Computed values

Crystal; System; Theory; Remark; Result
hydroxylated (101) face of α-cristobalite SiO2 with 4.9 OH nm⁻² present as single silanols; "band of the rock of CH2 bonded to C and N (mixed with the rock of CH3 bonded to C; the 3rd highest in wavenumber of 3 such; 3 modes per cell) at the reacting site after the step O-H* + Hf(NEt2)4 → O-Hf(NEt2)3* + HNEt2, 1.6 nm² supercell"; GGA-PBEsol; "not checked against measurements; the product may have lower forms"; absolute IR intensity A per cell (E-field perpendicular to the surface) 3.5 km/mol
Al2O3/GaAs(001) stack (As-terminated substrate); "As atom (bonded to 1 Al at 2.41 Å, 2 Ga at 2.51 to 2.52 Å and 1 As at 2.51 Å; 2.5 Å from the defect's centre; 1.1 Å into the GaAs from the interface) at an As dangling bond (backed by two Ga) (charge +1; 0.8 Å into the GaAs from the interface) in a stack"; HSE06; one small model of the interface; ground-state intrinsic atomic orbital (IAO) charge on the arsenic atom -0.08 e
isolated Ta adatom on single-layer WS2; -; GGA-PBEsol; "the same calculation in r2SCAN+rVV10 missed its lab check on metal adatoms; a closer site of lower spin may have been missed; the adatom is metastable, as it's lower once it enters or rearranges the surface"; adsorption energy relative to the free atom (negative = bound) -2.783 eV
Si3H8* → SiH3SiHSiH3* + H* on Si-terminated C54-TiSi2(111) with preadsorbed N(CH3)2 at 3.7 nm⁻²; 1.36 nm² surface supercell; rev-vdW-DF2; "this method missed its lab check on clean surfaces' barriers; the layer rearranges into a higher form than its reference, and a lower one may exist; it binds differently on the clean surface; the clean surface's value is doubtful"; TS energy shift, covered minus clean surface, gas-referenced 0.90 eV